Crystal & Space group & Case & Theory & out-of-plane strain ε_⊥ for the (0001) orientation [%] \\
\hline
Ba6Re2N6O & R-3 & -0.8% biaxial strain in the (0001) plane & DFT (PBEsol) & 0.656 \\
Pb₂Ir₃Co₃Ca₄ & R3̄m & +1% (0001) biaxial strain & DFT (r2SCAN) & -0.660 \\
Lu₂S₃ & R3̄m & +1% (0001) biaxial strain & HSE06+D3 & -0.425 \\
CrLiRb₂I₆ & P3̄m1 & -2.25% (0001) biaxial strain & DFT (PBEsol) & 0.636 \\
Ag₂O & R3̄m & +3.6% (0001) biaxial strain & DFT (r2SCAN) & -4.118 \\
Ge₃Cl₂Br₄ & P3̄m1 & +2.4% (0001) biaxial strain & r²SCAN+rVV10 & -2.399 \\
Cu₂SrGeSb₂ & P3̄m1 & -2% (0001) biaxial strain & DFT (r2SCAN) & 3.521 \\
MnTiTe₄ & P3̄m1 & -1.5% (0001) biaxial strain & rev-vdW-DF2 & 1.728 \\
Ni₃Ba & R3̄m & -3% (0001) biaxial strain & DFT (r2SCAN) & 1.172 \\
Ni₂Fe₇ & P3̄m1 & +3.6% (0001) biaxial strain & DFT (PBEsol) & -1.777 \\
Zn₈S₅Se₂Te & P3m1 & -0.75% (0001) biaxial strain & DFT (r2SCAN) & 0.451 \\
MgHg3S4 & R3m & +0.8% biaxial strain in the (0001) plane & hybrid DFT (HSE06) & -0.670 \\
wurtzite AlP & P6₃mc & -0.75% (0001) biaxial strain & DFT (PBEsol) & 0.403 \\
As2S2Se & R-3m & -0.75% biaxial strain in the (0001) plane & HSE06+D3 & 0.620 \\
Ir₃Si₂ & P3̄m1 & -2% (0001) biaxial strain & DFT (r2SCAN) & 3.083 \\
Al₂Cd₂Se₃Te₂ & P3̄m1 & +3% (0001) biaxial strain & HSE06+D3 & -1.834 \\
IrZr₆Sb₂ & P6̄2m & -1.2% (0001) biaxial strain & DFT (r2SCAN) & 1.179 \\
SnAl₂CdO₆ & P3̄m1 & +1% (0001) biaxial strain & r²SCAN+D3(BJ) & -2.844 \\
In₂Hf₂C & R3̄m & +3% (0001) biaxial strain & DFT (r2SCAN) & -1.013 \\
PtLa₂As₂ & P6₃/mmc & -1.5% (0001) biaxial strain & DFT (r2SCAN) & 1.381 \\
SrAsH & R3m & +0.75% (0001) biaxial strain & hybrid DFT (HSE06) & -0.563 \\
Re₇V₂ & P3̄m1 & -0.8% (0001) biaxial strain & DFT (r2SCAN) & 0.662 \\
Sn₂Ge₅Se₇ & R3̄m & +1.5% (0001) biaxial strain & DFT (r2SCAN) & -1.282 \\
Ti₃Si₄C₇ & R3m & +0.8% (0001) biaxial strain & DFT (r2SCAN) & -0.350 \\
GaInP₂ & P3m1 & -3% (0001) biaxial strain & DFT (r2SCAN) & 1.368 \\
NiBa₃O₄ & R3̄c & +1% (0001) biaxial strain & DFT (PBEsol) & -0.881 \\
TiV₄C₅ & R3̄m & +1% (0001) biaxial strain & DFT (r2SCAN) & -0.530 \\
Al₂ZnSe₄ & R3̄m & +1% (0001) biaxial strain & HSE06+D3 & -0.508 \\
TiAgGa & P63/mmc & +1% biaxial strain in the (0001) plane & DFT (r2SCAN) & -0.733 \\
TiNBr & R-3m & -0.75% biaxial strain in the (0001) plane & r²SCAN+D3(BJ) & 0.473 \\
Al₆Cu₃Pt & P3m1 & +1.2% (0001) biaxial strain & DFT (r2SCAN) & -0.503 \\
MnFe2Co4Pt2 & P3m1 & +1% biaxial strain in the (0001) plane & DFT (PBEsol) & -0.691 \\